Simulation summary

## oxidation of the Si–Si bond in the silicon cluster model Si(SiH3)2(OH)-SiH3 by HO2⁻ in aqueous solution, 6 further explicit waters, etchant at 1 mol/L, multistep oxidation
PBE0-D3(BJ)/SMD//B3LYP-D4 results
remark: this method missed its lab check
complexation free energy at 25 °C (reactant complex minus separated reactants): -14.7 kJ/mol
G_rel of the 1st TS (forming Si–O bond, 25 °C, zero at separated reactants): 30.6 kJ/mol
ΔG(separated reactants → intermediate adduct) at 25 °C: 13.2 kJ/mol
ΔG(TS2) vs. separated reactants (Si–O formation, Si–Si and O–O scission, H transfer, 25 °C): 15.1 kJ/mol
relative Gibbs energy of the post-reaction complex (25 °C, separated reactants as zero): -501.2 kJ/mol

## Si–Si oxidation in SiF3–SiH3 (Si cluster model) by CH3COOOH(aq), 3 further explicit waters, etchant at 1 mol/L, multistep oxidation
ωB97M-V/SMD//B3LYP-D4 results
remark: this method missed its lab check
complexation free energy at 25 °C (reactant complex minus separated reactants): 26.2 kJ/mol
free energy of TS1 (Si–O formation with H transfer) relative to the isolated reactants at 25 °C: 35.8 kJ/mol
ΔG(separated reactants → intermediate adduct) at 25 °C: 27.0 kJ/mol
ΔG(TS2) vs. separated reactants (Si–O formation, Si–Si and O–O scission, H transfer, 25 °C): 52.5 kJ/mol
relative Gibbs energy of the post-reaction complex (25 °C, separated reactants as zero): -524.9 kJ/mol